Calculated properties

LiNbO3-type zinc metatitanate by HSE06+BSE → binding energy of the first direct exciton 0.475 eV, E$_{X}$ (lowest bright state) 4.214 eV, index of refraction at 589 nm (excitons included) 2.440
cubic double perovskite strontium aluminum niobate, +3.6% [111] uniaxial strain by HSE06+BSE → binding energy of the first direct exciton 0.708 eV, index of refraction at 589 nm (excitons included) 2.191
MgSnP2O8 [C2/m], +1% biaxial strain in the (010) plane by HSE06+BSE → binding energy of the first direct exciton 0.723 eV, index of refraction at 589 nm (excitons included) 1.785
triclinic C$_{20}$H$_{20}$S$_{2}$ [P$\bar{1}$] by G0W0+BSE → binding energy of the first direct exciton 0.929 eV, E$_{X}$ (lowest bright state) 3.916 eV, index of refraction at 589 nm (excitons included) 1.827
monoclinic hafnium germanate [Cm] by G0W0+BSE → binding energy of the first direct exciton 0.654 eV, E$_{X}$ (lowest bright state) 4.513 eV, index of refraction at 589 nm (excitons included) 1.949
monoclinic C$_{2}$H$_{6}$Hg [P2$_{1}$/c] by G0W0+BSE → binding energy of the first direct exciton 1.106 eV, index of refraction at 589 nm (excitons included) 1.817
triclinic C$_{3}$H$_{7}$NO$_{2}$ [P$\bar{1}$], under an applied pressure of 1 GPa by HSE06+BSE → binding energy of the first direct exciton 3.383 eV, E$_{X}$ (lowest bright state) 5.871 eV, index of refraction at 589 nm (excitons included) 1.623
CH7Ga3O [P-1], -2.4% biaxial strain in the (010) plane by HSE06+BSE → binding energy of the first direct exciton 1.136 eV, E$_{X}$ (lowest bright state) 2.574 eV
PbBPO5 [P3121], at 6 GPa by HSE06+BSE → binding energy of the first direct exciton 0.744 eV, E$_{X}$ (lowest bright state) 5.641 eV, index of refraction at 589 nm (excitons included) 1.985
triclinic C$_{4}$H$_{10}$N$_{4}$O$_{2}$ [P$\bar{1}$], under an applied pressure of 4 GPa by HSE06+BSE → binding energy of the first direct exciton 1.527 eV, E$_{X}$ (lowest bright state) 5.499 eV, index of refraction at 589 nm (excitons included) 1.770
rhombohedral carbonyl sulfide [R3m], (10$\bar{1}$0) biaxial strain, ε = +2% by HSE06+BSE → binding energy of the first direct exciton 4.297 eV, E$_{X}$ (lowest bright state) 4.851 eV
cubic Rb$_{2}$LiNF$_{6}$ [Fm$\bar{3}$m] by HSE06+BSE → binding energy of the first direct exciton 2.483 eV, E$_{X}$ (lowest bright state) 2.500 eV
triclinic C$_{6}$H$_{8}$O$_{4}$ [P1], (010) biaxial strain, ε = +2.4% by HSE06+BSE → binding energy of the first direct exciton 2.586 eV, E$_{X}$ (lowest bright state) 4.130 eV
PbB2ZrO6 [R-3] by HSE06+BSE → binding energy of the first direct exciton 0.632 eV, E$_{X}$ (lowest bright state) 4.968 eV, index of refraction at 589 nm (excitons included) 2.139
rhombohedral Li$_{7}$TaO$_{6}$ [R3] by G0W0+BSE → binding energy of the first direct exciton 1.908 eV, E$_{X}$ (lowest bright state) 5.628 eV, index of refraction at 589 nm (excitons included) 1.875
monoclinic C$_{6}$H$_{2}$Cl$_{4}$ [P2$_{1}$/c] by HSE06+BSE → binding energy of the first direct exciton 1.446 eV, index of refraction at 589 nm (excitons included) 1.995
monoclinic C$_{8}$H$_{18}$As$_{2}$O$_{4}$ [C2/m] by HSE06+BSE → binding energy of the first direct exciton 3.641 eV, E$_{X}$ (lowest bright state) 4.298 eV
tetragonal CsHBr$_{2}$ [I4/mcm], applied [110]–[001] shear of +0.75% by HSE06+BSE → binding energy of the first direct exciton 0.842 eV, index of refraction at 589 nm (excitons included) 1.853
monoclinic silica [P2$_{1}$] by HSE06+BSE → binding energy of the first direct exciton 1.423 eV, index of refraction at 589 nm (excitons included) 1.507; vs expt.: SiO2 (quartz, P3121): refractive index = 1.555 (average index); SiO2 (α-quartz, P3121): exciton binding energy = 0.6 eV (single crystal, approximate, absorption edge minus first exciton peak)
KHCl2 [I4/mcm] by HSE06+BSE → binding energy of the first direct exciton 0.878 eV, E$_{X}$ (lowest bright state) 6.180 eV, index of refraction at 589 nm (excitons included) 1.781
monoclinic phosphoric acid [Cm], under an applied pressure of 1 GPa by HSE06+BSE → binding energy of the first direct exciton 1.274 eV, E$_{X}$ (lowest bright state) 7.012 eV, index of refraction at 589 nm (excitons included) 1.616; vs expt.: H3PO4 (P21/c) at ambient pressure: refractive index = 1.505 (at 589 nm, greatest principal value)
KLuO2 [P63/mmc], at 10 GPa by HSE06+BSE (remark: doubtful) → binding energy of the first direct exciton 0.699 eV, E$_{X}$ (lowest bright state) 5.386 eV, index of refraction at 589 nm (excitons included) 1.983
orthorhombic LiCaCl$_{3}$ [Cmc2$_{1}$], applied [001]–[010] shear of +3.38% by HSE06+BSE → binding energy of the first direct exciton 1.120 eV, index of refraction at 589 nm (excitons included) 1.883
C4H6Cl10Si4 [P-1] by G0W0+BSE → binding energy of the first direct exciton 1.653 eV, E$_{X}$ (lowest bright state) 6.247 eV, index of refraction at 589 nm (excitons included) 1.690